{"formula": "N vacancy near the interface of Si3N4 on the polar faces of GaN", "case": "2.2 Å into the amorphous Si3N4 from interface 2, the N face, (000-1), of GaN against Si3N4, at a site bonded to 3 Si", "xc": "HSE06 hybrid DFT", "remark": "one site in one model; its rebonding leaves an atom further out short of a bond; not converged with the cell's size; this method missed its lab check", "disproportionation energy U_eff for 2 D^q → D^(q+1) + D^(q−1), q = +1 [eV]": 2.28}
{"formula": "cubic NiAl (nickel monoaluminide)", "sg": "Pm-3m", "case": "Re dissolved, rich limits set by the pure elements or spontaneous vacancies, ignoring other compounds", "xc": "PBEsol on r²SCAN geometries", "remark": "the same calculation in r2SCAN missed its lab check", "equilibrium activation energy Q for diffusion via Ni vacancies in the Ni-rich limit, measured from its lowest-energy site [eV]": 4.75, "Al-rich equilibrium activation enthalpy of diffusion via V_Ni, with its most stable site as the zero of energy [eV]": 3.43}
{"formula": "amorphous SiO2 with 4.1 OH/nm²", "case": "band of the O-H stretch of weakly hydrogen-bonded OH bonded to Si (one mode per cell) at the reacting site after the step O-H* + (O)2Hf(C5H5)(NMe2)* → (O)3Hf(C5H5)* + HNMe2 (earlier: HfCp(NMe2)3 binds at O-H and loses NMe2 as HNMe2, then the grafted group loses NMe2 as HNMe2 to another O-H), 1.5 nm² cell", "xc": "r²SCAN+rVV10", "remark": "such values missed their lab check in r2SCAN+rVV10; one small patch, and a learned potential made the glass; the product may have lower forms; rough for a hydrogen-bonded group", "Morse-corrected vibrational frequency [cm⁻¹]": 3613}
{"formula": "wet-chemical oxidation of the Si-Si bond in the silicon model cluster SiF3-SiF3 by aqueous H2O2", "case": "3 further explicit waters, etchant at 1 mol/L, multistep oxidation", "xc": "PBE0-D3(BJ)/SMD//B3LYP-D4", "remark": "this method missed its lab check", "Gibbs free energy of TS5 (H transfer) relative to the separated reactants at 25 °C [kJ/mol]": 10.5, "free energy of intermediate 5 (adduct) at 25 °C with respect to the separated reactants [kJ/mol]": 5.2, "G(Int6, adduct) − G(separated reactants) at 25 °C [kJ/mol]": -9.2, "Gibbs energy of the seventh transition state relative to the separated reactants (2 Si-O bonds form, Si-Si breaks, O-O breaks and H transfer, 25 °C) [kJ/mol]": -4.7, "Gibbs free energy of the product complex relative to the separated reactants at 25 °C [kJ/mol]": -568.6}